Computed values

CuLaS2 (P21/c), mobile electrons by HSE06+SOC -> Seebeck coefficient (1e+18 cm⁻³ doping, 300 K) -430 μV K⁻¹, Seebeck coefficient (1e+19 cm⁻³ doping, 300 K) -238 μV K⁻¹, Seebeck coefficient (1e+20 cm⁻³ doping, 300 K) -97 μV K⁻¹, Seebeck coefficient (1e+21 cm⁻³ doping, 300 K) -46 μV K⁻¹
CaZnAsO4F (C2/c), mobile electrons by r2SCAN+SOC -> Seebeck coefficient (1e+18 cm⁻³ doping, 300 K) -384 μV K⁻¹, Seebeck coefficient (1e+19 cm⁻³ doping, 300 K) -195 μV K⁻¹, Seebeck coefficient (1e+20 cm⁻³ doping, 300 K) -59 μV K⁻¹
AgBaP (P63/mmc), p-type conduction by HSE06+SOC -> Seebeck coefficient (1e+18 cm⁻³ doping, 300 K) 386 μV K⁻¹, Seebeck coefficient (1e+19 cm⁻³ doping, 300 K) 199 μV K⁻¹, Seebeck coefficient (1e+20 cm⁻³ doping, 300 K) 62 μV K⁻¹
SnInAgS4 (Imma), mobile electrons by r2SCAN+SOC (remark: The undoped crystal's own electrons and holes change the coefficient by 10 μV/K or more up to 10¹⁸ per cm³ at 900 K, and the second set's often at heavier doping and lower temperature too. Those values hang on the gap, and on giving electrons and holes the same relaxation time. r2SCAN usually makes a gap too narrow. HSE06 gives these bands a gap of 1.45 eV) -> Seebeck coefficient (1e+18 cm⁻³ doping, 300 K) -272 μV K⁻¹, Seebeck coefficient (1e+19 cm⁻³ doping, 300 K) -109 μV K⁻¹, Seebeck coefficient (1e+20 cm⁻³ doping, 300 K) -47 μV K⁻¹
AgGeNbO5 (C2/c), holes by r2SCAN+SOC (remark: The holes are so heavy that they may hop rather than move in bands, which the calculation assumes) -> Seebeck coefficient (1e+18 cm⁻³ doping, 300 K) 758 μV K⁻¹, Seebeck coefficient (1e+19 cm⁻³ doping, 300 K) 560 μV K⁻¹, Seebeck coefficient (1e+20 cm⁻³ doping, 300 K) 361 μV K⁻¹, Seebeck coefficient (1e+21 cm⁻³ doping, 300 K) 164 μV K⁻¹
cadmium hydrazinium sulfate (P-1), mobile electrons by r2SCAN+SOC -> Seebeck coefficient (1e+18 cm⁻³ doping, 300 K) -476 μV K⁻¹, Seebeck coefficient (1e+19 cm⁻³ doping, 300 K) -281 μV K⁻¹, Seebeck coefficient (1e+20 cm⁻³ doping, 300 K) -110 μV K⁻¹, Seebeck coefficient (1e+21 cm⁻³ doping, 300 K) -26 μV K⁻¹
reedmergnerite (NaSi3BO8), mobile electrons by r2SCAN+SOC -> Seebeck coefficient (1e+18 cm⁻³ doping, 300 K) -407 μV K⁻¹, Seebeck coefficient (1e+19 cm⁻³ doping, 300 K) -216 μV K⁻¹, Seebeck coefficient (1e+20 cm⁻³ doping, 300 K) -70 μV K⁻¹
Ag2ZnSnS4 (I-42m), electrons by HSE06+SOC -> Seebeck coefficient (1e+18 cm⁻³ doping, 300 K) -280 μV K⁻¹, Seebeck coefficient (1e+19 cm⁻³ doping, 300 K) -112 μV K⁻¹, Seebeck coefficient (1e+20 cm⁻³ doping, 300 K) -31 μV K⁻¹
lanthanum dititanate (P21), p-type conduction by HSE06+SOC (remark: The holes are so heavy that they may hop rather than move in bands, which the calculation assumes) -> Seebeck coefficient (1e+18 cm⁻³ doping, 300 K) 683 μV K⁻¹, Seebeck coefficient (1e+19 cm⁻³ doping, 300 K) 485 μV K⁻¹, Seebeck coefficient (1e+20 cm⁻³ doping, 300 K) 290 μV K⁻¹, Seebeck coefficient (1e+21 cm⁻³ doping, 300 K) 111 μV K⁻¹
Ba2OBr2 (Ibam), p-type conduction by r2SCAN+SOC -> Seebeck coefficient (1e+18 cm⁻³ doping, 300 K) 694 μV K⁻¹, Seebeck coefficient (1e+19 cm⁻³ doping, 300 K) 496 μV K⁻¹, Seebeck coefficient (1e+20 cm⁻³ doping, 300 K) 298 μV K⁻¹, Seebeck coefficient (1e+21 cm⁻³ doping, 300 K) 117 μV K⁻¹
C6H3KN2O4 (Cc), holes by r2SCAN+SOC (remark: The holes are so heavy that they may hop rather than move in bands, which the calculation assumes) -> Seebeck coefficient (1e+18 cm⁻³ doping, 300 K) 746 μV K⁻¹, Seebeck coefficient (1e+19 cm⁻³ doping, 300 K) 548 μV K⁻¹, Seebeck coefficient (1e+20 cm⁻³ doping, 300 K) 349 μV K⁻¹, Seebeck coefficient (1e+21 cm⁻³ doping, 300 K) 151 μV K⁻¹
AgBO2 (C2/c), electrons by HSE06+SOC -> Seebeck coefficient (1e+18 cm⁻³ doping, 300 K) -474 μV K⁻¹, Seebeck coefficient (1e+19 cm⁻³ doping, 300 K) -279 μV K⁻¹, Seebeck coefficient (1e+20 cm⁻³ doping, 300 K) -110 μV K⁻¹, Seebeck coefficient (1e+21 cm⁻³ doping, 300 K) -28 μV K⁻¹
TlAs2O6 (P-31m), holes by HSE06+SOC -> Seebeck coefficient (1e+18 cm⁻³ doping, 300 K) 680 μV K⁻¹, Seebeck coefficient (1e+19 cm⁻³ doping, 300 K) 482 μV K⁻¹, Seebeck coefficient (1e+20 cm⁻³ doping, 300 K) 288 μV K⁻¹, Seebeck coefficient (1e+21 cm⁻³ doping, 300 K) 121 μV K⁻¹
tetragonal YOF (P4/nmm), electrons by HSE06+SOC -> Seebeck coefficient (1e+18 cm⁻³ doping, 300 K) -416 μV K⁻¹, Seebeck coefficient (1e+19 cm⁻³ doping, 300 K) -224 μV K⁻¹, Seebeck coefficient (1e+20 cm⁻³ doping, 300 K) -74 μV K⁻¹
α-PbO2-type zinc fluoride, mobile electrons by r2SCAN+SOC -> Seebeck coefficient (1e+18 cm⁻³ doping, 300 K) -390 μV K⁻¹, Seebeck coefficient (1e+19 cm⁻³ doping, 300 K) -200 μV K⁻¹, Seebeck coefficient (1e+20 cm⁻³ doping, 300 K) -61 μV K⁻¹
YKTe2 (R-3m), mobile electrons by HSE06+SOC -> Seebeck coefficient (1e+18 cm⁻³ doping, 300 K) -530 μV K⁻¹, Seebeck coefficient (1e+19 cm⁻³ doping, 300 K) -333 μV K⁻¹, Seebeck coefficient (1e+20 cm⁻³ doping, 300 K) -151 μV K⁻¹, Seebeck coefficient (1e+21 cm⁻³ doping, 300 K) -42 μV K⁻¹